Computed values

When an ordered monolayer of the phosphonic acid C6H7O3P (R-PO(OH)2 → RPO3H* + ½ H2, R = phenyl) on clean copper (110) surface (molecules packed at 3.19 per nm², 2 to a cell) is calculated with BEEF-vdW on rev-vdW-DF2 geometries (remark: not checked against measurements), the work function of the uncoated surface is 4.65 eV.
We ran PBEsol on anatase TiO2 with 1 B for Ti and 1 Ta for Ti in 16 formula units (lowest arrangement found, stress-free, space group P1, the ideal anatase cell's axes a ≤ b, single domain at 0 K and fixed strain) (remark: the same calculation in r2SCAN+rVV10 missed its lab check; the cell is polar, so this may be a frozen ferroelectric's response) and found that its permittivity between fields of ±1 MV/cm (along b) is 56.3, its polarization induced by 1 MV/cm (along b, in the stiffer sense) is 4.88 μC/cm², its energy density stored at 1 MV/cm (along b, in the stiffer sense) is 2.42 J/cm³, its polarization induced by 1 MV/cm (along b, in the softer sense) is 4.91 μC/cm² and its energy density stored at 1 MV/cm (along b, in the softer sense) is 2.44 J/cm³.
We ran r²SCAN on N diffusion in the fcc Au matrix, away from grain boundaries (remark: this method missed its lab check) and found that its migration barrier of the interstitial N is 0.72 eV.
When a substrate-free ZrO₂ film 6 cation layers thick, cut parallel to the (101) plane of the tetragonal P42/nmc crystal (indexed on a 3.6 × 3.6 × 5.2 Å cell, with 2 H2O taken up on each face, doped with 2 La for Zr and 1 O vacancy per 45 Å² cell, dopants in the outermost cation layer) is calculated with PBEsol on r2SCAN+rVV10 geometries (remark: the same calculation in r2SCAN+rVV10 missed its lab check; includes a lasting rearrangement of the host), the segregation energy from the film's middle (negative if favorable) is -0.700 eV per La.